{"formula": "vanadium mononitride", "sg": "P-6m2, #187", "case": "zirconium impurity atoms dissolved, rich limits set by the pure elements or spontaneous vacancies, ignoring other compounds", "xc": "PBEsol on r2SCAN geometries", "remark": "the same calculation in r2SCAN missed its lab check; this route is in doubt", "activation energy for V-vacancy-mediated diffusion at equilibrium under V-rich conditions, referenced to the most stable site [eV]": 6.80, "activation energy for V-vacancy-mediated diffusion at equilibrium under N-rich conditions, referenced to the most stable site [eV]": 4.04}